{"compound": "Sb(0001)/rutile-type SiO2(100)", "method": "r²SCAN+rVV10", "spacing [Å]": 3.23}
{"compound": "AlInAs2(100) [zincblende (110)] with a ZnSnAs2(110) overlayer", "method": "r²SCAN+rVV10", "work of separation [J/m²]": 1.70, "shortest distance across [Å]": 2.43, "interface dipole [eV]": -0.00154}
{"compound": "TiO2(101) (I41/amd) with a PrH2(111) overlayer", "method": "r²SCAN+rVV10", "shortest distance across [Å]": 2.05, "interface dipole [eV]": -2.03}
{"compound": "La5CaTe8", "space_group": "I-4, #82", "method": "DFT (r2SCAN)", "remark": "the crystal is unstable", "energy given off on taking up solid Mg [eV per Mg atom]": 0.19}
{"compound": "orthorhombic SrZrO3(001) with a Ni3Ge(110) overlayer", "method": "r²SCAN+rVV10", "shortest distance across [Å]": 1.89, "interface dipole [eV]": 1.54}
{"compound": "Cd(10-10)/phosphorene monolayer contact", "method": "r²SCAN+rVV10", "change of vacuum level on adding the sheet [eV]": 0.285}
{"compound": "junction between Al0.375Ga0.625N and GaN on a (0001) GaN substrate", "method": "HSE06 + SOC", "electron barrier from the first layer into the second [eV]": -0.422, "computed first layer's gap [eV]": 3.88, "computed second layer's gap [eV]": 3.22}
{"compound": "BaNiO3(10-10) with a Sr3V2O8(0001) overlayer", "method": "r²SCAN+rVV10 with HSE06 band edges", "valence offset (film less substrate) [eV]": 0.152, "conduction offset (film less substrate) [eV]": 2.19}